Task: estimate the SevenNet-0+D3(BJ) (machine-learned potential) result for ClLaO2Pb (P21/m).
Answer: lowest optical-branch frequency at the BZ center (negative for an imaginary mode) 59.01 cm-1

Task: estimate the PET-OMat-S (machine-learned potential) result for BPSe4 (I-4).
Answer: lowest optical-branch frequency at the BZ center (negative for an imaginary mode) 97.29 cm-1

Q: What does PBEsol give for Ag5MgPd6 (Cmmm)?
A: The lowest optical-branch frequency at the BZ center (negative for an imaginary mode) is 97.26 cm-1.

Task: estimate the MACE-MPA-0 (machine-learned potential) result for ordered Hf0.25Ti1.75N (Imm2).
Answer: lowest optical-branch frequency at the BZ center (negative for an imaginary mode) 72.73 cm-1

Q: What does EAM (force field) give for AlCu2Pt (I-4m2)?
A: The lowest optical-branch frequency at the BZ center (negative for an imaginary mode) is 128.5 cm-1.

Q: What does PET-OMAD-S (machine-learned potential) give for AlSi2Zr2 (Immm)?
A: The lowest optical-branch frequency at the BZ center (negative for an imaginary mode) is 127.5 cm-1.

Q: What does PBEsol give for CaPtZn2 (R3m)?
A: The lowest optical-branch frequency at the BZ center (negative for an imaginary mode) is 70.46 cm-1.

Task: estimate the MACE-MPA-0 (machine-learned potential) result for Al5Ni2RuTi2 (P4/mmm).
Answer: lowest optical-branch frequency at the BZ center (negative for an imaginary mode) 85.76 cm-1

Q: What does LDA give for GeSnTe3 (Ima2)?
A: The lowest optical-branch frequency at the BZ center (negative for an imaginary mode) is 41.14 cm-1.

Task: estimate the EAM (force field) result for AuPd2Zr2 (Cmcm).
Answer: lowest optical-branch frequency at the BZ center (negative for an imaginary mode) 59.60 cm-1

Q: What does PBEsol give for In3La3Pt2Rh (P-62m)?
A: The lowest optical-branch frequency at the BZ center (negative for an imaginary mode) is 69.92 cm-1.

Q: What does PET-OMAD-S (machine-learned potential) give for LaRhPdP2 (P4/nmm)?
A: The lowest optical-branch frequency at the BZ center (negative for an imaginary mode) is 77.32 cm-1.